F on O's site in amorphous InGaZnO4, mean over 3 sites with 2 In + 1 Ga + 1 Zn around the replaced O | DFT-HSE06 (remark: a learned potential made the glass; not checked against measurements; some of the neutral vacancies are shallow in r2SCAN, and may ionise in a larger cell) | Fermi level, counted upwards from the conduction band minimum, at which the ion takes two electrons and parts into a neutral O vacancy and a distant ion (charge +1) 0.58 eV